KMgSb in P4/nmm | vdW-DF-cx | calculated smallest direct gap 1.345 eV